* CaCrO4 in I41/amd: r²SCAN ρ_calc 3.17 g cm⁻³, energy above the convex hull of competing phases -173 meV per atom, atomisation energy per atom 5.35 eV per atom; vs measured: density = 3.22 g/cm³ (293 K)
* Zr3Nb2Ga4 in P63/mcm: r²SCAN ρ_calc 7.53 g cm⁻³, energy above the convex hull of competing phases 39 meV per atom, atomisation energy per atom 5.17 eV per atom, electronic DOS g(E_F) 0.61 per eV per atom
* beta-CdUO4: HSE06 theoretical smallest direct band-gap energy E_g,dir 3.92 eV
* Si: silicon with 2 Cu and 1 H added, in charge state −1, structure 11902f: r²SCAN E_rel (start = 0) 0.49 eV
* ErNiC2 in Amm2, No. 38: r²SCAN formation energy per atom -0.46 eV per atom
* Cs4Li3F7 in P321, No. 150: LDA formation energy per atom -2.93 eV per atom
* Li5AgO3 in C2/m, compare: mixture: PBEsol PBEsol equilibrium volume 9.70 Å³ per atom, formation energy calculated with the PBEsol functional -1.558 eV per atom
* CuBeBr3 in Pmna, No. 53: r2SCAN+rVV10 net magnetization 0.00 μB per atom
* Cr2IBrCl2 in Pm, No. 6: r2SCAN+rVV10 largest local moment 3.45 μB, volume magnetization μ_0M 0.00 T, energy gain of the FM state over the most stable alternative spin configuration -16.2 meV per magnetic atom
* Ir3Zn(100) surface in Imm2, No. 44: RPBE ΔE_N (RPBE) -0.16 eV, ΔE_O (RPBE) 0.57 eV, nitrogen adsorption energy minus oxygen adsorption energy calculated with the RPBE functional -0.73 eV
* WOS2 in C222_1, No. 20: HSE06 theoretical electronic band gap 2.00 eV
* Zn3Be2Te5 in C2, No. 5: r²SCAN CBM effective mass 0.39 m_e
* Na3Al3(PO4)4 in P-1, No. 2: r²SCAN ρ_calc 3.12 g cm⁻³, energy above the convex hull of competing phases 46 meV per atom, atomisation energy per atom 5.51 eV per atom
* GaAs:Zn ([Zn] = 10^17.6 cm⁻³, growth temperature 500 °C, anion share 0.5): VASP (PBEsol) (remark: an upper limit) log₁₀(compensating charge density/cm⁻³) 12
* HCC–Si(NH)–O–Si–Cl surface dimer under −1% strain: PBE steric and strain contribution to the energy 1.13 eV per dimer
* Li3AgCl4 in Cm, No. 8: a fit to the RPA's screening (on r2SCAN's bands) screening wavenumber 1.21 Å⁻¹
* CuHgSBr in Pbam, No. 55: HSE06 theoretical electronic band gap 1.60 eV
* Na2ZrBr6 in R-3, No. 148: r²SCAN CBM effective mass 5.08 m_e
* La2SnSb3 in P-4m2, (001) surface: r2SCAN+rVV10 surface energy σ 0.62 J/m²
* LaTbNi2Si4(011) surface in Amm2, No. 38: RPBE ΔE_H (RPBE) -0.27 eV
* CuAu-type MgIn(101) surface: RPBE (remark: relaxed again to a volume 8% larger than its try's) ΔE_Cl (RPBE) -1.47 eV
* GdOI in Pmmn, No. 59: r2SCAN+rVV10 formation energy per atom -2.86 eV per atom
* MgBr2 in P-3m1, No. 164: DD-RSH-CAM with spin-orbit coupling theoretical electronic band gap 7.03 eV; vs measured: band gap = 8.2 eV
* NpRu2Si2 in I4/mmm, No. 139: r²SCAN ω_max(Γ) without LO-TO splitting 391 cm-1